First-principles data

| Compound | Symmetry | System | Functional | Remark | Result |
|---|---|---|---|---|---|
| Rh | Fm-3m | (110) surface, unreconstructed | PBEsol | not checked against measurements | E_surf 2.88 J/m^2 |
| unsupported orthorhombic GeO₂(110) film (α-PbO₂ type, Pbcn, 4 cation layers) | - | indexing cell 4.3 Å × 5.3 Å × 4.8 Å, H₂O uptake of 3 per 33 Å² per side | LDA on r2SCAN+rVV10 geometries | the same calculation in r2SCAN+rVV10 missed its lab check | E_surf (mean of both faces, relative to the crystal and free H2O at 0 K) -1.12 J/m^2; mean H₂O uptake energy per molecule, relative to the adsorbate-free film (negative if downhill) -1.803 eV |